First-principles data

amorphous SiO2 with 4.1 OH/nm², reaction O-H* + MoCl5 → O-MoCl4* + HCl at a full inhibitor layer of trimethoxy(propyl)silane (bound by Si(nPr)(OMe)3 + H* → SiC5H13O2* + CH4O; 2.8 per nm²), 1.45 nm² cell by HSE06-D3(BJ)//r2SCAN+rVV10 (remark: not checked against measurements; one patch of a glass that a learned potential made; the slab has a lower form) → reaction energy between isolated reactants and isolated products 1.46 eV
amorphous Si3N4, surface groups: 4.3 NH2/nm² + 4.3 NH/nm², reaction N-H* + Ru(tmm)(CO)3 → N-Ru(CO)3(tmm·H)* (Ru(tmm)(CO)3 = tricarbonyl(trimethylenemethane)ruthenium) at a full inhibitor layer of butyltrihydroxysilane (bound by Si(nBu)(OH)3 + NH2* → SiC4H11O3* + NH3; 3.4 per nm²), less one molecule per cell,, 1.16 nm² cell, gas at 10 Pa by transition-state theory on rev-vdW-DF2//r2SCAN+rVV10 (remark: not checked against measurements; its edge-sharing tetrahedra may be unusually reactive; one patch of a glass that a learned potential made; the product can fall back, so it assumes a further step that takes 1 s; the reference layer relaxed to a lower form; the slab has a lower form; with estimated vibrations) → common logarithm of the net per-site reaction rate in s⁻¹ at 150 °C, competition from other reactions ignored -24.2, common logarithm of the net per-site reaction rate in s⁻¹ at 250 °C, competition from other reactions ignored -22.2, common logarithm of the net per-site reaction rate in s⁻¹ at 350 °C, competition from other reactions ignored -20.8
InGaZnO4 (P2/m), point defect Mn_Ga, with its cations ordered, net spin 4 μB at charge 0 and 5 μB at charge -1 by DD-r2SCAN (remark: such barriers missed their lab check, and real ones can be far lower) → Eb,n (classical, CC diagram, q = 0 before capture) 0.08 eV, nonradiative electron capture barrier in the Marcus approximation, charge state 0 before capture 0.07 eV, classical hole capture barrier at charge -1 from the configuration coordinate diagram 0.71 eV, Marcus barrier for valence-band hole capture by the -1 charge state 0.50 eV
Si(100)-(2×1), with one F on each dimer atom, etch step (*Si)2GeF2 → the surface without it + GeF2(g) (GeF2 leaving; once the site has reacted with 1 F2; Ge in place of the reacting Si atom), 1.18 nm² cell by r2SCAN+rVV10 (remark: this method missed its lab check on barriers) → activation energy barrier 2.02 eV, barrier for the reverse step, starting from the adsorbed products 0.16 eV, overall activation barrier including product desorption (maximum energy increase from any state to a subsequent one) 2.43 eV
YAG (Y3Al5O12) (Ia-3d), interstitial Si by HSE06 (remark: a further charge may be stable; a lower state may be missing; this method missed its lab check) → highest stable defect charge state 4 e, lowest stable defect charge state 0.00 e
gaseous CoCl2(NMe3)⁺, quintet, in loosely held pieces, cation of: dichloro(trimethylamine)cobalt by B2GP-PLYP-D3(BJ)//ωB97X-D3(BJ) (remark: the triplet is spin-contaminated, so the true gap may differ much; a ground state's spin is unsure) → spin-state splitting E_triplet − E_quintet (no ZPE) 0.49 eV
amorphous HfO2 with 6.7 OH/nm², reaction O-[C6H11]* + MoO2Cl2 → O-MoOCl2(O[C6H11])* at a full inhibitor layer of 3-hexyne (bound by hexyne + H* → C6H11*; 2.5 per nm²), 1.19 nm² cell, gas at 10 Pa by transition-state theory on r2SCAN+rVV10 (remark: not checked against measurements; from a constrained structure, not a true saddle; one patch of a glass that a learned potential made; with estimated vibrations) → common logarithm of the net per-site reaction rate in s⁻¹ at 250 °C, competition from other reactions ignored -9.7, common logarithm of the net per-site reaction rate in s⁻¹ at 400 °C, competition from other reactions ignored -7.7, common logarithm of the net per-site reaction rate in s⁻¹ at 550 °C, competition from other reactions ignored -6.8
ZnO with 16.7% cation-site Mg doping in the layered-hexagonal (h-BN-type) phase, layers held planar, clamped to the wurtzite phase's (0001) plane at -2% biaxial strain, one quasi-random Zn40Mg8O48 cell by LDA (remark: the same calculation in HSE06 missed its lab check) → calculated energy gap (counting any defect levels) 1.20 eV